Crystal	Space group	Case	Theory	Remark	Result	expt.
ordered ZnSe₀.₅Te₀.₅	R3m, no. 160	neutral Te antisite on the Zn site (next to 1 Se and 3 Te), 28-atom supercell, elemental reference states	HSE	-	formation energy 3.5 eV	-
Si₄CGe₃	P3m1, no. 156	-	r²SCAN	-	lattice constant a 3.709 Å; lattice constant c 12.39 Å	-
CuAlSSe	Cc	-	HSE	-	formation energy -0.9 eV/atom	-
(110)-oriented PbCO₂Cl surface	C2/m, no. 12	t_film = 12.4 Å	HSE	-	calculated smallest direct gap 4.684 eV	-
Fe₅Pt₃	Cmmm, no. 65	neutral Fe antisite on the Pt site (next to 8 Fe and 4 Pt), 32-site supercell	DFT-LDA	-	density of states within about 0.4 eV of the Fermi level 1.052 states/eV per atom; spin polarisation near the Fermi level -49.81 %; net spin moment of the cell 62.47 μB; largest spin moment on one atom 2.807 μB	-
UNI	P4/nmm, no. 129	isolated sheet, 2-layer-thick film	MS1	-	largest spin moment on one atom 1.987 μB	-
H2Cd2O3	P-3m1	sheet, 1 layer	r²SCAN+D3(BJ)	-	ionization potential 4.0 eV	-
(101)-oriented MnPt₄Ni₅ surface	P4/m, no. 83	t_film = 9.2 Å	r²SCAN	-	mean distance to the nearest neighbour 2.527 Å; distance between the film's outermost nuclei 8.426 Å; shortest distance between two atoms 2.440 Å	-
TiCrP	P6̄2m, no. 189	-	LDA (VWN)	-	density of states within about 0.4 eV of the Fermi level 0.613 states/eV per atom	-
Co₂AgCu₂Al₅	Cm, no. 8	-	TM	doubtful: the average over energy may be far from the value at the Fermi level itself, and can even change the other way	density of states within about 0.4 eV of the Fermi level 0.401 states/eV per atom	-
(110)-oriented chalcopyrite In₀.₅Ga₀.₅Sb surface	-	t_film = 11.2 Å	MS-PBEl	-	calculated smallest direct gap 0.572 eV	bulk In0.5Ga0.5Sb (alloy, F-43m): band gap = 0.43 eV
CsCl-type UAs	-	neutral As vacancy, 32-site supercell	GGA-PBEsol	-	mean outward shift of the defect site's first shell of neighbours 0.110 Å; largest shift of a host atom 0.125 Å	-
(010)-oriented Fe₂HfSi₂ surface	Pbcm, no. 57	t_film = 6.9 Å	SevenNet-l3i5 (machine-learned potential)	-	surface energy 2.3 J/m2	-
CrMoRu6Al4	Amm2	-	WC	-	magnetic moment 0.1 μB/atom	-
Nb₂Sn₃S₁₀	C2/m, no. 12	-	rVV10	-	volume 23 Å³/atom	-
SnCd3S4	I-42m	-	DFT-LDA	-	formation energy -0.6 eV/atom	-